orthorhombic LaAgPt2Al2 (Cccm, No. 66) / WC (remark: doubtful) / electronic DOS in a window of about ±0.4 eV centered on the Fermi energy: 0.560 states/eV per atom
Ta2Nb2CN (P3m1), +2% biaxial strain in the (0001) plane, other dimensions held / PBEsol (remark: without LO-TO splitting) / highest-frequency Γ mode without LO–TO splitting: 620 cm-1